Simulation summary

Compound, Space group, Method, Theoretical density [g/cc], Signed distance to the hull of all other phases (positive above) [meV per atom], Atomization energy per atom [eV/atom]
TlAlTe2, I4/mcm, r2SCAN+rVV10, 6.52, -100, 3.33